rutile tin dioxide, Cr substitutional on Sn (Cr_{Sn}), 1 out of 8 by PBEsol+U+SOC => total spin moment m_s of the cell 1.999 Bohr magnetons, max. atomic spin moment m_s 2.229 Bohr magnetons, magnitude of the largest atomic orbital magnetic moment 0.035 Bohr magnetons
monoclinic Nb₃ReSe₈ (Cm) by rev-vdW-DF2 => density of electronic states g(E) within roughly 0.4 eV on either side of the Fermi level 0.451 states/eV per atom
Hf2Ta2C3 (C2/m), (001) surface, 10.6 Å film by HSE (remark: doubtful: it includes the strain energy of another functional's geometry) => specific surface energy 2.6 J/m^2
rhombohedral SrZn₂In(112̄0) surface (R3m), t_film = 8.8 Å by r²SCAN+SOC => specific surface energy 0.8 J/m^2